[PBEsol] vacancy on the bcc Mo(110) surface, bulk-truncated surface, enlarged supercell with 126 sites (remark: not checked against measurements): formation energy (against the bulk) = 1.55 eV
[optB88-vdW//rev-vdW-DF2] CCHCHCHCCHC adsorbed on the Ru(10-11) surface (remark: the same calculation in rev-vdW-DF2 missed its lab check): formation energy (against CH4(g) and H2(g)) = 5.62 eV